First-principles data

Q: What does r2SCAN give for Zr$_5$Ga (Cmmm, no. 65)?
A: The calculated E$_{gap}$ is 0.00 eV.

Task: estimate the HSE06 result for Eu$_4$Mg$_4$Fe$_3$H$_{22}$ (P-43m, no. 215).
Answer: calculated E$_{gap}$ 1.88 eV

Task: estimate the HSE06 result for C$_4$H$_{10}$Hg$_2$O$_6$P$_2$ (P2$_1$/c, no. 14).
Answer: calculated E$_{gap}$ 4.52 eV

Q: What does HSE06 give for CsCu2OsCl8 (C2/m)?
A: The calculated E$_{gap}$ is 0.56 eV.

Q: What does HSE06 give for Fr$_3$Os$_2$O$_8$ (R-3m, no. 166)?
A: The calculated E$_{gap}$ is 0.06 eV.

Task: estimate the HSE06 result for K3CeCl6 (No. 148).
Answer: calculated E$_{gap}$ 4.83 eV

Q: What does r2SCAN+rVV10 give for TlSrVS$_4$ (P2$_1$/m, no. 11)?
A: The calculated E$_{gap}$ is 1.66 eV.

Task: estimate the HSE06 result for Na$_5$AmO$_4$ (Immm, no. 71).
Answer: calculated E$_{gap}$ 1.35 eV

Q: What does r2SCAN give for Zr$_2$Pt$_3$Au$_3$ (R32, no. 155)?
A: The calculated E$_{gap}$ is 0.00 eV.

Task: estimate the HSE06 result for Ga$_5$As$_3$Se$_3$ (Pmm2, no. 25).
Answer: calculated E$_{gap}$ 1.47 eV
In experiments on Ga2.5As1.5Se1.5 (alloy, sphalerite, F-43m), the band gap is 1.6 eV (conductivity and Hall vs temperature).

Q: What does HSE06 give for MnSb$_4$O$_6$Cl$_2$ (P2$_1$2$_1$2$_1$, no. 19)?
A: The calculated E$_{gap}$ is 3.66 eV.

Task: estimate the HSE06 result for NaBa2Cu3S5 (C2/m).
Answer: calculated E$_{gap}$ 1.56 eV

Q: What does r2SCAN give for CuCrHfS$_4$ (P2/m, no. 10)?
A: The calculated E$_{gap}$ is 0.49 eV.

Task: estimate the r2SCAN result for Ba$_8$AuSn$_2$ (C2/m, no. 12).
Answer: calculated E$_{gap}$ 0.00 eV

Q: What does HSE06 give for Nd3Au3Sb4 (I-43d) (remark: 4f levels left out)?
A: The calculated E$_{gap}$ is 0.88 eV.

Task: estimate the HSE06 result for K3BP2 (C2/c).
Answer: calculated E$_{gap}$ 2.41 eV